DFT results

We ran r²SCAN+U on Fe2TiVO6 in P1, triclinic and found that its computed least direct gap is 1.27 eV.